formula & case & method & remark & result \\
\hline
hcp Ru(0001) / C40 NbSi2(0001) junction & listed from the bottom up, matched at 3:1 surface cells, strained by up to 1.2%, close-packed rows parallel & DFT (PBEsol) & the same calculation in r2SCAN missed its lab check; an idealized interface; a lower structure may exist & W$_{ad}$ of the Ru/NbSi$_{2}$ interface with Ru below 5.30 J m⁻² \\
excess hydrogen atom in a-Ni$_{50}$Zr$_{50}$ & in one cell, at the highest saddle of the easiest endless path, with nearby atoms Ni 1.65, Zr 2.06, Zr 2.08, Zr 2.14 Å away, without zero-point energy & PBEsol on rescaled r2SCAN geometries & the same calculation in r2SCAN missed its lab check on diffusion barriers; for H in metallic glasses such barriers are mostly above the measured ones; a learned potential made the glass & per-atom permeation barrier relative to gaseous H$_{2}$ -0.32 eV \\
dissociation of SiHOC(CH$_{3}$)(CHC(CH$_{3}$)(O))* into SiOC(CH$_{3}$)(CHC(CH$_{3}$)(O))* and H* on Si-terminated RhSi(011) (MnP structure, b < a < c setting) & - & harmonic transition-state theory on r2SCAN+rVV10//rev-vdW-DF2 & the same calculation in rev-vdW-DF2 missed its lab check on barriers & 200 °C forward rate constant, log10(k/s⁻¹) 3.9; 300 °C forward rate constant, log10(k/s⁻¹) 5.6; 400 °C forward rate constant, log10(k/s⁻¹) 6.8; log10 of the site-normalized backward rate constant in s⁻¹ at unit coverages, 300 °C 10.4 \\
substitutional O at the W site 3.1 Å below the Si-terminated (112) surface of tetragonal WSi$_{2}$ & O relaxes off the site & BEEF-vdW on rescaled rev-vdW-DF2 geometries & the same calculation in rev-vdW-DF2 missed its lab check on pure metals & substitution energy of O for W (O referenced to gas-phase H$_{2}$O minus H$_{2}$, W to solid W) 2.70 eV; impurity segregation energy, E(this site) − E(same site type 5.1 Å deep) -0.80 eV \\